Simulation summary

## ordered Ta0.5Nb0.5Br2.5Cl1.5 (space group P1)
optB86b-vdW results
remark: doubtful: it includes the strain energy of another functional's geometry
ΔH_mix relative to Nb2Br5Cl3 (Cm) and Ta2Br5Cl3 (Cm): -3.397 meV/atom